Calculated properties

Q: What does r²SCAN+rVV10 give for triclinic C9H11AlO2Se in No. 2?
A: The electric field gradient V_zz at Al is -7.34 ×10²¹ V/m², the asymmetry parameter of the electric field gradient at Al is 0.53, the magnitude of the Al quadrupole coupling constant is 26.0 MHz, the maximum aluminum nuclear quadrupole resonance (NQR) frequency is 7.44 MHz, the electric field gradient V_zz at Se is -49.9 ×10²¹ V/m² and the asymmetry parameter of the electric field gradient at Se is 0.69.

Task: estimate the r2SCAN result for rhombohedral Zr2Ir3Sn2 in No. 160.
Answer: total spin magnetic moment with spin-orbit coupling 0.89 μB per formula unit

Task: estimate the r2SCAN result for cubic TiFe4Al in No. 216.
Answer: Drude plasma energy ħΩ_p 3.67 eV, √⟨v_F²⟩ 4.08 ×10⁵ m/s, ρ·λ 15.7 ×10⁻¹⁶ Ω m² and degree of transport spin polarisation 50 %

Task: estimate the r2SCAN result for shandite Rh3Sn2S2 in No. 166.
Answer: formation energy from the elements -0.55 eV/atom

Task: estimate the r²SCAN+U result for triclinic AgPu(PO4)2 in No. 2.
Answer: occupation n_3p per P atom 1.0, occupied P 3p band center relative to the valence band maximum -5.46 eV, occupation n_2p per O atom 4.9 and occupied O 2p band center relative to the valence band maximum -3.27 eV

Q: What does r2SCAN give for tetragonal Cr3Pd12Zn in No. 123?
A: The mean atomic volume is 14.7 Å^3/atom.

Q: What does r2SCAN give for Ba2ScMg3Sn4 in P-4m2?
A: The avg. Im ε_inter for λ from 800 to 2500 nm is 9.2.

Q: What does r²SCAN+SOC give for RbLiPbSe2 in C2/m?
A: The magnitude of the valence-band spin splitting is 0.00 meV, the valence-band spin-splitting coefficient α is 0.00 eV Å, the magnitude of the conduction-band spin splitting is 0.00 meV and the spin-splitting coefficient α_CB is 0.00 eV Å.

Q: What does r²SCAN+U give for FePO4 in C2221?
A: The average electron effective mass is 33.00 m_e.

Task: estimate the r2SCAN result for Ba6La2Ga4O15 in Cc.
Answer: energy above the hull (EAH) 0.0 meV per atom, E_coh 5.57 eV/atom and theoretical density 6.23 g cm⁻³

Task: estimate the r2SCAN result for hexagonal BaAg2In9 in No. 191.
Answer: spectral width of the hyperbolic regime 0.00 eV and avg. Im ε_inter for λ from 800 to 2500 nm 68

Q: What does r2SCAN give for hexagonal ordered Hf0.5Ti0.5As in No. 187?
A: The occupation n_5d per Hf atom is 3.1, the occupation n_3d per Ti atom is 2.9, the E_F-referenced center of mass of the occupied Ti 3d partial DOS is -2.50 eV, the occupation n_4s per As atom is 1.5, the E_F-referenced center of mass of the occupied As 4s partial DOS is -11.91 eV and the occupation n_4p per As atom is 3.8.

Q: What does r²SCAN+rVV10 shifted to the HSE06 gap give for triclinic C6H6ClCuNO3 in No. 2?
A: The energy at which direct absorption first reaches 1 per micrometre is 3.40 eV, the computed onset energy in excess of the band gap E_g is 0.14 eV, the energy at which direct absorption first reaches 10 per micrometre is 4.68 eV, the optical absorption coefficient for vertical transitions at a wavelength of 589 nm is 0.00 per μm and the limiting efficiency of a 0.5-micrometre-thick solar cell based on the direct absorption spectrum is 1.7 %.

Task: estimate the r2SCAN result for monoclinic Cs3Gd(PO4)2 in No. 4.
Answer: slope of E_g versus pressure 69.9 meV/GPa, computed volumetric deformation potential of the energy gap -2.77 eV, computed direct band gap deformation potential ∂E_g,dir/∂ln V -2.86 eV, relative change in magnetic moment per unit volumetric strain, (dM/M)/(dV/V) 0.00 and K 39.7 GPa

Task: estimate the r²SCAN+rVV10 result for triclinic C16H16CuN2O5 in No. 2.
Answer: bulk elastic modulus 15 GPa

Task: estimate the r2SCAN result for orthorhombic Ti2AuIn in No. 59.
Answer: ρλ along the worst axis 46.7 ×10⁻¹⁶ Ω m²